Crystal; Symmetry; Method; Remark; Result
C14 YOs2; -; PBEsol; "not checked against measurements; the lattice has imaginary phonons at 295 K in one or more functionals"; "squared Drude plasma frequency (ħω_p)² along a 14.2 eV²; cc component of the squared intraband plasma frequency, (ħω_p,cc)² 24.9 eV²"
Ca2Pt2Cd; Immm, no. 71; r²SCAN with spin–orbit coupling; not checked against measurements; "squared Drude plasma frequency (ħω_p)² along a 29.8 eV²; bb component of the squared intraband plasma frequency, (ħω_p,bb)² 20.2 eV²; cc component of the squared intraband plasma frequency, (ħω_p,cc)² 16.3 eV²"